Formula, Space group, Case, Theory, Remark, A_dip(⁴⁷Ti) (A∥ = A_iso + 2A_dip) [MHz]
HfO2, Pca21, "F on O's site next to Ti on Hf's site, charge -1, spin 1, on the O site with 3 Hf at a mean 2.10 Å, about C1 symmetry, nucleus: Ti with 6 O at 2.16 to 2.39 Å and 1 F at 2.20 Å, part of the defect and with the most spin", PBEsol on HSE06 geometries, "transition-metal guests' couplings missed their lab check; the electron may be partly the host's own; the orbital term is left out, and may be large", -2.40